DFT results

Crystal	Symmetry	Functional	Remark	Computed energy depth to which empty surface states extend into the bandgap [eV]	Computed intrusion of filled surface bands into the bulk gap [eV]	Computed total extent of surface states into the band gap [eV]
ScAsTe	Pnma	a search for surface states (r2SCAN+rVV10)	a narrow gap among heavy atoms, without spin-orbit coupling	0.03	0.00	0.03
O4SnTi	#65	a search for surface states (r2SCAN)	the crystal distorts in a learned potential	0.03	0.00	0.03
BCu2InS4	#82	a search for surface states (r2SCAN)	-	0.01	0.00	0.01
GaGeHSr	#156	a search for surface states (r2SCAN)	-	0.22	0.00	0.22
erbium titanate pyrochlore	-	a search for surface states (r2SCAN)	4f levels left out	0.06	0.19	0.26
cubic perovskite barium stannate	-	a search for surface states (r2SCAN)	-	0.74	0.33	1.07
zinc-blende beryllium selenide	-	a search for surface states (r2SCAN)	-	0.29	0.00	0.29
Ag2CdGeSe2Te2	#5	a search for surface states (r2SCAN+rVV10)	may differ on a face or cut of like energy; a narrow gap among heavy atoms, without spin-orbit coupling	0.00	0.00	0.00
Al4CdSSb4	#160	a search for surface states (r2SCAN+rVV10)	may differ on a face or cut of like energy	0.00	0.00	0.00
O12WY6	#148	a search for surface states (r2SCAN)	-	0.04	0.19	0.23
Ho3O6Sc	#148	a search for surface states (r2SCAN)	may differ on a face or cut of like energy; 4f levels left out	1.03	0.70	1.73
Cu2SnTe4Tl2	#42	a search for surface states (r2SCAN)	may differ on a face or cut of like energy; a narrow gap among heavy atoms, without spin-orbit coupling	0.00	0.00	0.00
monoclinic zinc diphosphide	-	a search for surface states (r2SCAN)	may differ on a face or cut of like energy	0.00	0.00	0.00
ordered Hg0.25Cd0.75Te	#215	a search for surface states (r2SCAN+rVV10)	may differ on a face or cut of like energy	0.00	0.00	0.00
Ca3Se4Sn	#123	a search for surface states (r2SCAN+rVV10)	may differ on a face or cut of like energy	0.00	0.28	0.28
ordered Sn0.125Ge0.875Te	#160	a search for surface states (r2SCAN+rVV10)	may differ on a face or cut of like energy; a narrow gap among heavy atoms, without spin-orbit coupling	0.00	0.00	0.00